Computed values

crystal  symmetry  system  theory  remark  result
gaseous PHF2⁻  -  doublet, anion of: difluorophosphine  ωB97X-D3(BJ)  the ion is at best metastable  net Hirshfeld charge on the P atom -0.17 e; net Hirshfeld charge on the H atom -0.07 e; charge on each fluorine atom by Hirshfeld partitioning -0.38 e; Hirshfeld spin population on the P atom 0.82; Hirshfeld spin population on the H atom 0.03; Hirshfeld spin population per F atom 0.07
polar orthorhombic (Pca21) ZrO2 with Al on 6.25% of the cation sites and Ta on 6.25% of the cation sites  -  (001) film, equibiaxial strain 0%, one SQS realization, cell contents Zr28Al2Ta2O64  r²SCAN+rVV10  -  average volume per cation 33.45 Å^3; average anion off-centring along the polar direction, relative to the fluorite sites 0.249 Å; average in-plane stress (positive = tensile, negative = compressive) 0.0 GPa
elementary step CH3NH* + * → CH2NH* + H* on Mo5Si3(110) with Si termination  -  -  harmonic transition-state theory on RPBE//rev-vdW-DF2  -  log10 of the forward rate constant in s⁻¹ at 200 °C -4.3; log10 of the forward rate constant in s⁻¹ at 300 °C -1.3; log10 of the forward rate constant in s⁻¹ at 400 °C 0.9; log₁₀(k_−1/s⁻¹), reverse step, per site with θ = 1 for each reacting adsorbate, T = 300 °C 0.6
C2H5* → CH3* + CH2* over Ni-terminated δ-Ni2Si (100) (b < a < c)  -  -  r²SCAN+rVV10//rev-vdW-DF2  not checked against measurements  Δ_rE for separately adsorbed species 0.32 eV
cadmium(II) telluride (CdTe)  F-43m  Al on Cd's site at the coherent twin boundary on (111), rotational twin, defect charge q = +1  r2SCAN  not checked against measurements  dopant segregation energy at the site closest to the fault plane, taken from the side of the polar fault with the lower dopant energy, negative values meaning segregation is favored 0.013 eV; minimum segregation energy over sites near the planar fault, for the side of the polar fault on which the defect has the lower energy, negative if bound to the fault -0.003 eV
SiH4 adsorbed at the bare (001) face of monoclinic ZrO2  -  coverage 0.93 per nm², reacted: split into SiH3 (on O and Zr) and H (on Zr), 1 Si-H bond opened  HSE06-D3//r²SCAN+rVV10  not checked against measurements; the surface is metastable, as it has a lower form; other products may be lower  adsorption energy with surface reaction, referenced to the gas-phase molecule (exothermic negative) -2.05 eV
Ni(CH2CHCH2) adspecies on the Si termination of NiSi2(111)  -  -  rev-vdW-DF2  -  nearest surface Si distance from adsorbate Ni 2.28 Å; d_min(Ni_ads-Ni_surf) 2.59 Å; nearest surface Si distance from adsorbate C 1.93 Å; longest intra-adsorbate C-H bond length 1.10 Å; longest intra-adsorbate Ni-C bond length 2.13 Å; d_max(C-C) within the adsorbate 1.50 Å
amorphous Ga-Zn oxide (Ga:Zn = 1:5)  -  Zn atom (neighbours O at 1.90, 1.95 and 2.00 Å; nearest metal Zn at 2.85 Å; 2.21 Å from the defect) at an O vacancy (charge +1; the missing O was bonded to 2 Ga and 1 Zn; nearest metals Ga at 1.6 Å, Ga at 1.9 Å, Zn at 2.2 Å, Zn at 3.0 Å and Zn at 3.4 Å)  LAK on r²SCAN geometries  not checked against measurements; a learned potential made the glass; the structure isn't a minimum in HSE06; the isotropic part lacks core polarization; this form is never the stable one in HSE06  contact hyperfine coupling to the Zn-67 nucleus -10.3 MHz; smallest-magnitude ⁶⁷Zn A-tensor principal component -6.3 MHz; principal ⁶⁷Zn hyperfine coupling constant of intermediate magnitude -12.0 MHz; principal ⁶⁷Zn hyperfine coupling constant of largest magnitude -12.6 MHz
a-SiO2 slab with 4.1 surface OH per nm²  -  reaction O-H* + AlMe2(OiPr) → O-AlMe2* + iPrOH (AlMe2(OiPr) = isopropoxodimethylaluminium), 1.45 nm² supercell  optB88-vdW//r²SCAN+rVV10  not checked against measurements; one patch of a glass that a learned potential made; the slab has a lower form  energy of the adsorbed products relative to the separated reactants -2.00 eV; energy of the separated products relative to the separated reactants -1.08 eV; energy cost of desorbing the volatile by-product 0.93 eV
low-density a-InGaZnO4 model with ρ = 5.53 g·cm⁻³  -  Zn atom (bonded to 5 O at 1.94 to 2.29 Å), pristine, quenched model 1  r2SCAN  such values missed their lab check; a learned potential made the glass; the sign means little, as η is near 1  ⁶⁷Zn C_Q 14.9 MHz; EFG asymmetry parameter η 0.99
orthorhombic Pca2_1 Hf0.5Zr0.5O2 with Y and Gd on 6.25% and 6.25% of the cation sites and compensating V_O on 3.12% of the O sites  -  cell and ions relaxed to zero stress, single Hf14Zr14Y2Gd2O62 SQS cell  r²SCAN+rVV10  not checked against measurements  a-axis lattice constant 5.264 Å; lattice constant b 5.082 Å; lattice parameter c 5.131 Å
alpha-Al2O3  R-3c  vacancy of Al, charge 0, spin 3/2, about C3 symmetry, nucleus: Al with 6 O at 1.82 to 1.98 Å, 1.93 Å from the atom with the most spin, mean of 3 alike  HSE06  the ground state is unsure; the isotropic part lacks core polarization  isotropic ²⁷Al HFCC -8.23 MHz; ²⁷Al anisotropic hyperfine constant b (A∥ = a + 2b) 0.49 MHz
fourth transition state in the aqueous cleavage of the Si-N bond of Si(SiH3)(NH2)2-NHSiH3 (a cluster model of silicon-rich nitride) by HF  -  3 further explicit waters, etchant at 1 mol/L, associative path; at this point: H transfer  B3LYP-D4/C-PCM  -  Si-N bond distance (bond to the leaving group) 1.942 Å; imaginary frequency magnitude 799 1/cm
five-coordinate site of α-AlF3(01-12)  -  ligand transfer F* + SiHCl(CH3)2 → Cl* + SiHF(CH3)2, which hands Cl to a top Al atom (originally bonded to 5 F), 1.92 nm² surface cell  ωB97M-V//r²SCAN+rVV10  not checked against measurements  E_ads before reaction (negative = bound) -1.10 eV; reaction energy from the separated reactants to the adsorbed products, before desorption -0.97 eV
gas-phase dissociative electron attachment e⁻ + Ni(CO)3(NMe3) → Ni(CO)2(NMe3)⁻ + CO  -  -  r²SCAN-D4//ωB97X-D3(BJ)  not checked against measurements; the double hybrid and the other functionals disagree  thermodynamic threshold energy at 0 K 1.21 eV
Al(C2H5)2* + TiI4* → Al(C2H5)2I* + TiI3* step on the (110) surface of Al3Ti with Al termination  -  -  harmonic transition-state theory on r²SCAN+rVV10//rev-vdW-DF2  the same calculation in rev-vdW-DF2 missed its lab check on barriers; may include the slab's own magnetism; the saddle is only one stage's, and another may be higher; DFT didn't follow the whole path  log10(k_f/s⁻¹) at 200 °C, per site at unit coverages 9.9; log10(k_f/s⁻¹) at 300 °C, per site at unit coverages 10.2; log10(k_f/s⁻¹) at 400 °C, per site at unit coverages 10.5; log₁₀(k_−1/s⁻¹), reverse step, per site with θ = 1 for each reacting adsorbate, T = 300 °C 11.0
O interstitial in amorphous In-Ga-Zn-O (In:Ga:Zn = 2:1:2)  -  site relaxing to a peroxide at q = 0, first O: d(O–Zn) = 1.99, 1.99 Å, second O: d(O–Zn) = 1.96 Å, d(O–In) = 2.24 Å  r2SCAN  a learned potential made the glass; not checked against measurements, and a related check on crystals missed; a single hole may be bound too weakly; one site in one model; a lower form of another sort isn't counted  effective correlation energy U -0.93 eV
trisilylamine adsorbed on fluorinated β-Ga2O3(010), with 2.9 terminal F and 8.7 bridging F per nm²  -  coverage 0.73 per nm², reacted: split into Si3NH8F (with F from the surface, on Ga) and H (on Ga), 1 Si-H bond opened  HSE06-D3//r²SCAN+rVV10  not checked against measurements; the surface is metastable, as it has a lower form; other products may be lower  adsorption energy with surface reaction, referenced to the gas-phase molecule (exothermic negative) -1.89 eV
amorphous In-Ga-Zn oxide (In:Ga:Zn = 10:1:1)  -  Zn atom (bonded to 4 O; 3.15 Å from the defect) at an O vacancy (charge +2; the missing O was bonded to 3 In and 1 Zn; nearest metals Zn at 2.3 Å, In at 2.3 Å, In at 2.4 Å, In at 2.7 Å and Zn at 3.1 Å)  LAK on r²SCAN geometries  such values missed their lab check; a learned potential made the glass; the sign means little, as η is near 1  ⁶⁷Zn C_Q 18.2 MHz
clean strained-Si (001) surface (2×1, +1.5% in-plane strain)  -  reaction SiH2Cl2(g) → SiHCl2* + H* (dissociative adsorption) at the two atoms of one dimer (bare Si and bare Si), 2.44 nm² surface cell  rev-vdW-DF2//r²SCAN+rVV10  r2SCAN+rVV10 missed its lab check on barriers  activation barrier from the adsorbed state 0.17 eV; saddle-point energy relative to the separated reactants -0.19 eV; reverse barrier 2.01 eV; overall reaction barrier, maximum energy rise from any state to a subsequent state 0.17 eV
surface reaction SiCl(CH3)3_ads → Si(CH3)3_ads + Cl_ads on single-crystal Co(0001)  -  -  harmonic transition-state theory on rev-vdW-DF2  this method missed its lab check on barriers  log10 of the forward rate constant in s⁻¹ at 200 °C 5.5; log10 of the forward rate constant in s⁻¹ at 300 °C 6.6; log10 of the forward rate constant in s⁻¹ at 400 °C 7.4; log₁₀(k_−1/s⁻¹), reverse step, per site with θ = 1 for each reacting adsorbate, T = 300 °C -0.2; reactive sticking coefficient at 300 °C (log10) -4.9
half-Heusler NiZnSb  -  -  PBEsol  not checked against measurements  ballistic conductance per unit area across the (001) plane 0.762 ×10¹⁵ S/m²; ballistic conductance per unit area across the (110) plane 0.750 ×10¹⁵ S/m²; ballistic conductance per unit area across the (111) plane 0.788 ×10¹⁵ S/m²; average Sharvin conductance per unit area over all plane orientations 0.767 ×10¹⁵ S/m²
bare copper(111)  -  reaction [C4H4N]* + Hf(NMe2)4 → NMe2* + [C4H4N]Hf(NMe2)3* (Hf(NMe2)4 = tetrakis(dimethylamido)hafnium) at a full inhibitor layer of pyrrole (bound by pyrrole → C4H4N* + ½ H2; 4.0 per nm²), less one molecule per cell,, at a gas pressure of 10 Pa, in a 1.48 nm² simulation cell  transition-state theory on optB88-vdW//r²SCAN+rVV10  not checked against measurements; with estimated vibrations  log10 of the rate constant from the adsorbed state in s⁻¹ at 250 °C 9.3
reaction MoO(OH)Br2* + H* → MoOBr2* + H2O* on Si-terminated Mo3Si(110)  -  -  r²SCAN+rVV10//rev-vdW-DF2  the same calculation in rev-vdW-DF2 missed its lab check  energy barrier measured from the isolated adsorbed reactants 1.66 eV